DFT results

We ran r2SCAN+rVV10 on adsorption system of SiH3Cl on hydroxylated Al2O3(0001) (α phase), 15.3 bridging OH nm^-2 (coverage 0.73 per nm², intact) and found that its closest nonbonded contact between adsorbate Si and surface O is 2.59 angstrom, its largest Δr(Si–Cl) upon adsorption is 0.035 angstrom and its largest Δr(Si–H) upon adsorption is -0.005 angstrom.
We ran harmonic transition-state theory on rev-vdW-DF2 on the surface step Ta(CH3)4Cl* + H* ⟶ Ta(CH3)3Cl* + CH4* on Al3Ta(110) terminated by Al (remark: this method missed its lab check on barriers; a lower path, on which other bonds change too, may exist; a lower minimum lies just before the saddle) and found that its lg(kf/s⁻¹) at 200 °C, site-normalised, unit coverages is 7.0, its lg(kf/s⁻¹) at 300 °C, site-normalised, unit coverages is 8.2 and its lg(kf/s⁻¹) at 400 °C, site-normalised, unit coverages is 9.0.
When CH3 adsorbed on the N-terminated (10-11) surface of ε-TaN is calculated with detailed balance with unit sticking on rev-vdW-DF2 (remark: this method missed its lab check on binding energies), the lg(k_des/s⁻¹) at T = 200 °C is -12.4, the lg(k_des/s⁻¹) at T = 300 °C is -7.5 and the lg(k_des/s⁻¹) at T = 400 °C is -4.1.
When an O atom (neighbours Ga at 1.82 Å (which has 4 O), In at 2.14 Å (4 O), In at 2.15 Å (5 O); 2.72 Å from the defect) at an O vacancy (charge +1; the missing O was bonded to 1 In, 1 Ga and 1 Zn; nearest metals In at 1.7 Å, Zn at 1.9 Å, Ga at 2.7 Å, Zn at 2.9 Å and Zn at 3.6 Å) in low-density non-crystalline InGaZnO4 (mass density 4.75 g/cm³) is calculated with LAK on r2SCAN geometries (remark: not checked against measurements; a learned potential made the glass; this form is never the stable one in HSE06), the ¹⁷O a_iso is -95.0 MHz, the ¹⁷O hyperfine principal value (smallest in magnitude) is -85.0 MHz, the principal value of A(¹⁷O) with the second-largest magnitude is -86.0 MHz and the largest-magnitude principal value of the ¹⁷O hyperfine tensor is -115 MHz.
When CH3C(CH)C(CH2)(CH3)O adsorbed on the Ru(0001) surface is calculated with rev-vdW-DF2, the d_min(C–Ru), adsorbate C to surface Ru is 2.05 angstrom, the d_min(H–Ru), adsorbate H to surface Ru is 1.88 angstrom, the d_min(O–Ru), adsorbate O to surface Ru is 2.07 angstrom, the C–H bond length in the adsorbate is 1.19 angstrom, the longest intra-adsorbate C-C bond length is 1.54 angstrom and the C–O bond length in the adsorbate is 1.50 angstrom.
We ran r2SCAN-D4//ωB97X-D3(BJ) on the gas-phase ion-pair formation e⁻ + AlMe(NH2) → AlMe⁺ + NH2⁻ + e⁻ (remark: not checked against measurements) and found that its 0 K thermochemical threshold energy is 10.17 eV.
We ran RPBE//rev-vdW-DF2 on the dissociation of adsorbed HCO into adsorbed CH and O on Mo/N-terminated β-Mo2N(001) and found that its activation barrier relative to the adsorbed reactant is 1.04 eV.
We ran rev-vdW-DF2 on Cl in place of one Si atom 4.6 Å below the Si/Ti-terminated C54-TiSi2(131) surface (axes a < b < c) (remark: this method missed its lab check on pure metals) and found that its Cl_Si defect formation energy with chemical potentials fixed by gas-phase HCl minus ½ H2 for Cl and the elemental solid for Si is 1.55 eV.
We ran CCSD(T)//ωB97X-D3(BJ) on the gas-phase electron-impact dissociative ionization e + NbH2 → NbH⁺ + H + 2e (remark: not checked against measurements) and found that its 0 K thermochemical threshold energy is 9.77 eV.
When the ligand transfer F* + AlH(CH3)2 → H* + AlF(CH3)2, which hands H to a top Hf atom (originally bonded to 5 F and 3 O) on fluorinated monoclinic HfO2(-111), with 18.3 F per nm² (1.31 nm² cell) is calculated with transition-state theory on RPBE//r2SCAN+rVV10 (remark: r2SCAN+rVV10 missed its lab check on barriers; a lower path may exist; other bonds change too; the products lie above the transition state; the starting site has a lower form; the surface is metastable, as it has a lower form), the log10 of the rate of passing over the activation barrier in s⁻¹ per available site, gas reactant at 1 Torr, 350 °C is -5.6, the log10 of the rate constant (s⁻¹) from the adsorbed state at 150 °C is -0.6, the log10 of the rate constant (s⁻¹) from the adsorbed state at 250 °C is 2.0 and the log10 of the rate constant (s⁻¹) from the adsorbed state at 350 °C is 3.7.
When a complex of the Cu interstitial and a N substitutional on O in α-quartz SiO2 (charge -1, spin 1/2, about C1 symmetry, nucleus: O with 2 Si at 1.60 to 1.65 Å, 3.37 Å from the atom with the most spin) is calculated with r2SCAN on HSE06 geometries (remark: this charge is never the stable one; in a test radical the isotropic part was over 25% off the all-electron value), the ¹⁷O isotropic hyperfine coupling constant is -14.8 MHz and the b(¹⁷O) in A∥ = a + 2b is -2.87 MHz.
When the gas-phase ion-pair formation e⁻ + Ni(CO)3(OH2) → Ni(CO)2(OH2)⁻ (as loosely held pieces) + CO⁺ + e⁻ is calculated with B2GP-PLYP-D3(BJ)//ωB97X-D3(BJ) (remark: not checked against measurements; the double hybrid and the other functionals disagree; spin-contaminated), the 0 K thermochemical threshold energy is 17.07 eV.
We ran r2SCAN-D4//ωB97X-D3(BJ) on the gas-phase dissociative electron attachment e⁻ + Nb(NtBu)F3 → Nb(NtBu)F2 + F⁻ (remark: not checked against measurements) and found that its 0 K thermochemical threshold energy is 2.96 eV.
We ran DD-PBE0 on HSE06 geometries on a complex of the O interstitial and a substitutional Al impurity in Si (charge 0, spin 1/2, about Cs symmetry, nucleus: O with 1 Si at 1.61 Å and 1 Al at 1.69 Å, part of the defect, 2.86 Å from the atom with the most spin) (remark: this charge is never the stable one; probably depends on the cell's size; sensitive to the k-mesh) and found that its ¹⁷O nuclear quadrupole coupling e²Qq/h is -3.27 MHz and its spin density integrated over the atom's Voronoi cell is 0.023 electrons.
We ran PBE0-D3(BJ)//ωB97X-D3(BJ) on the gas-phase dissociation SiH3(NEtMe) → SiH3 + NEtMe (remark: not checked against measurements) and found that its 0 K bond dissociation energy is 3.57 eV.
When anatase TiO2 co-doped with 1 Sr substituting for Ti and 2 interstitial H per 8 formula units (lowest arrangement found, stress-free, space group P2, the ideal anatase cell's axes a ≤ b, single domain at 0 K and fixed strain) is calculated with LDA (remark: the same calculation in r2SCAN+rVV10 missed its lab check), the minimum principal static relative permittivity is 22.4, the middle eigenvalue of the static dielectric tensor is 31.3 and the largest principal static dielectric constant is 36.5.
When the gas-phase oxidative addition WCp2 + NH3 → WH(NH2)Cp2 is calculated with transition-state theory with Eckart tunneling on ωB97M-V//ωB97X-D3(BJ) (remark: this method missed its lab check on rates; needs a change of spin, so may be far slower; may be far slower at low pressure; strong spin-orbit coupling is left out), the common logarithm of the limiting high-pressure reaction probability per collision via the singlet route at 100 °C is -10.8, the common logarithm of the limiting high-pressure reaction probability per collision via the singlet route at 200 °C is -9.6, the common logarithm of the limiting high-pressure reaction probability per collision via the singlet route at 300 °C is -8.8 and the common logarithm of the limiting high-pressure reaction probability per collision via the singlet route at 400 °C is -8.2.
We ran rev-vdW-DF2 on Ta(NMe2)5 adsorbed on bare Cu(111) (coverage 0.67 per nm², intact) (remark: the same calculation in r2SCAN+rVV10 missed its lab check) and found that its adsorption energy, negative when adsorption is favourable is -0.95 eV.
When Ti migration by the vacancy mechanism in MoSi2 (I4/mmm) (on Mo's site, paired with a vacancy of Mo, rich limits set by the pure elements or spontaneous vacancies, ignoring other compounds) is calculated with optB86b-vdW on r2SCAN geometries (remark: the same calculation in r2SCAN missed its lab check; may not be converged with the cell's size; a structure wasn't relaxed in its final electronic state; an upper bound; diffusion in real samples may be far faster), the Ea for diffusion, equilibrium cv, Mo-rich is 9.39 eV and the Ea for diffusion, equilibrium cv, Si-rich is 8.01 eV.
We ran a collision-limit estimate on CCSD(T)//PBE0-D3(BJ) on the gas-phase reaction HfCl3(NEt2) → HfCl3 + NEt2 (remark: not checked against measurements) and found that its log10 of the upper-bound first-order rate constant (s⁻¹) in the high-pressure limit at 200 °C is -26.2, its log10 of the upper-bound first-order rate constant (s⁻¹) in the high-pressure limit at 300 °C is -18.2 and its log10 of the upper-bound first-order rate constant (s⁻¹) in the high-pressure limit at 400 °C is -12.7.
When the reaction NH* → H* + N* on Si-terminated TiSi(210) (axes b < c < a) is calculated with harmonic transition-state theory on rev-vdW-DF2 (remark: this method missed its lab check on barriers), the log10 of the rate constant of the forward reaction in s⁻¹ at 200 °C is -1.2, the log10 of the rate constant of the forward reaction in s⁻¹ at 300 °C is 1.4, the log10 of the rate constant of the forward reaction in s⁻¹ at 400 °C is 3.2 and the log10 of the backward rate constant in site⁻¹ s⁻¹ at 300 °C and unit coverages is 3.4.
When the reaction HfCl4 → HfCl3* + Cl* on amorphous TiO2 with 4.1 OH/nm² (1.46 nm² cell) is calculated with rev-vdW-DF2//r2SCAN+rVV10 (remark: r2SCAN+rVV10 missed its lab check on barriers; one patch of a glass that a learned potential made), the activation energy from the adsorbed state is 0.63 eV and the apparent activation energy relative to the separated reactants is -1.11 eV.
We ran RPBE//r2SCAN+rVV10 on the etch step HCl(g) → Cl (on 3 Ag) + H (on 3 Ag) (HCl breaking its H-Cl bond) on bare Ag(111) (1.15 nm² cell) (remark: not checked against measurements) and found that its activation barrier relative to the adsorbed state is 0.75 eV, its ETS relative to the separated reactants is 0.84 eV, its reverse barrier is 0.84 eV and its overall energy barrier (largest energy rise from any state to any later state) is 0.84 eV.
When an H on metal at an O vacancy holding two H (charge 0) in amorphous Ga-Zn mixed oxide with a molar Ga-to-Zn ratio of 5:1 is calculated with HSE06 on r2SCAN geometries (remark: such values missed their lab check, which had only other elements; a learned potential made the glass), the mean abs(C_Q) for ²H over 4 sites is 0.082 MHz, the magnitude of the ²H NQCC C_Q, lowest of 4 sites is 0.071 MHz, the unsigned quadrupolar coupling C_Q of the ²H nucleus, greatest value among 4 sites is 0.093 MHz and the 1σ spread in the magnitude of C_Q(²H) across 4 sites is 0.011 MHz.
We ran ωB97M(2)//PBE0-D3(BJ) on the gas-phase reaction AlCl2(SH) → AlCl2 + SH (remark: not checked against measurements) and found that its enthalpy of bond dissociation at 298 K is 390.3 kJ/mol.
We ran r2SCAN+rVV10 on (Ca, Hf)-codoped w-GaN with Ca on 25% and Hf on 25% of cation sites (stress-free, one quasi-random Ga24Ca12Hf12N48 cell) and found that its cell volume normalized per cation site is 27.23 Å^3, its axial ratio is 1.531 and its ū (cell-averaged internal parameter) is 0.3943.
When the silyl-transfer reaction ZrCl4 + SiHCl3 → Zr(SiCl3)Cl3 + HCl in the gas phase is calculated with PW6B95-D3(BJ)//ωB97X-D3(BJ) (remark: not checked against measurements), the molar reaction enthalpy ΔrH at T = 298 K is 180.6 kJ/mol.
We ran CCSD(T)//ωB97X-D3(BJ) on the dissociation of CrOCl into CrO and Cl in the gas phase (remark: not checked against measurements; some of this molecule's thresholds have a large triples correction) and found that its 0 K bond dissociation energy is 4.50 eV.
When the reaction IrCp(CO)2(g) + 15/2 H2(g) → Ir(s) + 2 CO(g) + 5 CH4(g) is calculated with rev-vdW-DF2 (remark: this method missed its lab check, putting depositions too far uphill), the reaction energy without zero-point or thermal corrections is -4.83 eV, the reaction Gibbs energy at 200 °C with all gaseous species at partial pressures of 1 bar is -3.31 eV, the reaction Gibbs energy at 300 °C with all gaseous species at partial pressures of 1 bar is -3.21 eV and the reaction Gibbs energy at 400 °C with all gaseous species at partial pressures of 1 bar is -3.08 eV.
When the Na interstitial in Si2CN4 (Aea2) is calculated with DD-RSH-CAM (remark: this charge state isn't settled), the shortest Na–N bond length, q = -1 is 2.30 angstrom.
When t-phase Hf0.5Zr0.5O2 (space group P42/nmc) with 25 cation% Ce (stress-free, one quasi-random Hf12Zr12Ce8O64 cell) is calculated with HSE06 (remark: not checked against measurements; the tetragonal cell is distorted, and is tetragonal only on average), the tr(ε∞)/3 is 4.84.
When the reaction HfCp(OMe)3 → Hf(C5H5)(OMe)2* + OMe* (HfCp(OMe)3 = (cyclopentadienyl)trimethoxohafnium) on bare (0001) face of cobalt (0.84 nm² cell, gas at 10 Pa) is calculated with transition-state theory on rev-vdW-DF2//r2SCAN+rVV10 (remark: this method missed its lab check on sticking probabilities; crowded by its periodic images; the product can fall back, so it assumes a further step that takes 1 s), the log10 of the net rate per site in s⁻¹ at 150 °C, ignoring competing reactions is -0.6, the log10 of the net rate per site in s⁻¹ at 250 °C, ignoring competing reactions is -3.5, the log10 of the net rate per site in s⁻¹ at 350 °C, ignoring competing reactions is -5.7 and the log10 of the net rate per site in s⁻¹ at 450 °C, ignoring competing reactions is -7.3.